{"formula": "Bi2FeGaO6", "sg": "Pc", "xc": "r2SCAN+U", "modulus of rigidity [GPa]": 41, "tensile modulus [GPa]": 108}
{"formula": "Ca2TaMoO6", "sg": "P2_1/m", "xc": "r2SCAN+U", "modulus of rigidity [GPa]": 87, "tensile modulus [GPa]": 223}
{"formula": "Na4AgCl5", "sg": "Immm", "xc": "r2SCAN+rVV10", "modulus of rigidity [GPa]": 16, "tensile modulus [GPa]": 42}
{"formula": "TiV7", "sg": "R-3m", "xc": "r²SCAN", "modulus of rigidity [GPa]": 38, "tensile modulus [GPa]": 103}
{"formula": "Co2Al", "sg": "P-3m1", "xc": "r²SCAN", "modulus of rigidity [GPa]": 107.6, "tensile modulus [GPa]": 268}
{"formula": "Cr3GeN", "sg": "P-421m", "xc": "r²SCAN", "modulus of rigidity [GPa]": 65, "tensile modulus [GPa]": 167}
{"formula": "Cs2V5O13", "sg": "I4mm", "xc": "r2SCAN+U", "modulus of rigidity [GPa]": 17, "tensile modulus [GPa]": 39}
{"formula": "tantalum oxyphosphate (TaO(PO4))", "sg": "P2_12_12_1", "case": "no spin", "xc": "r2SCAN+U+rVV10", "modulus of rigidity [GPa]": 60, "tensile modulus [GPa]": 137}
{"formula": "calcite-type vanadium borate", "xc": "r2SCAN+U", "modulus of rigidity [GPa]": 96, "tensile modulus [GPa]": 250}
{"formula": "Y2NiGe", "sg": "P2_1/m", "xc": "r²SCAN", "modulus of rigidity [GPa]": 44, "tensile modulus [GPa]": 113}
{"formula": "NaCdVO4", "sg": "Cmcm", "xc": "r²SCAN", "modulus of rigidity [GPa]": 36, "tensile modulus [GPa]": 95}
{"formula": "Sr5Ga6O14", "sg": "P2_1/c", "xc": "r²SCAN", "modulus of rigidity [GPa]": 37, "tensile modulus [GPa]": 100}